{"compound": "La₂Si₂O₇ (amorphous)", "system": "reaction Si-O + HBr → Si-Br + H-O of one molecule with one Si-O bond, for cleavage of one 1.66 Å bond selected for a low transition-state energy, where the attacked Si has 4 O neighbors and the departing O has 2 Si neighbors, with an Si–O–Si angle of 123°", "method": "PBE0-D3(BJ) on r²SCAN+rVV10 geometries", "remark": "barely checked against measurements; a learned potential made the glass; other bonds change too; probably about 0.2 eV too low, to judge by coupled cluster on molecules; the search is unsure in glasses with a metal; the highest of 2 saddles", "transition-state energy relative to the gas-phase molecule and pristine glass [eV]": 1.15}